DFT results

AuInSnTe4 (space group I-4) was studied in DFT-HSE06, where its density equals 6.480 g/cm3, its mean nearest-neighbour distance equals 2.771 Å, its lattice constant a equals 6.244 Å, its lattice constant c equals 12.37 Å and its mean Au-site bond distance (CN = 4) equals 2.759 Å.
Within DFT-r2SCAN, NbBaS3 (space group Pm-3m, #221) is found to have a density of 4.673 g/cm3, a mean nearest-neighbour distance of 2.641 Å, a lattice constant a of 4.877 Å and a mean Ba-site bond distance (CN = 12) of 3.449 Å.
GeH3BrClF (space group Pnma) was studied in r2SCAN+D3(BJ), where its density equals 2.538 g/cm3, its mean nearest-neighbour distance equals 1.744 Å, its lattice constant a equals 10.35 Å, its b lattice parameter equals 6.809 Å, its lattice constant c equals 7.801 Å and its mean Ge-site bond distance (CN = 3) equals 1.513 Å.
AgMn2Ta3 (space group P4/mmm, #123) was studied in DFT-PBEsol, where its density equals 13.99 g/cm3, its mean nearest-neighbour distance equals 2.655 Å, its lattice constant a equals 2.971 Å, its lattice constant c equals 10.23 Å and its first-shell ⟨d⟩ at the Ta site equals 2.708 Å.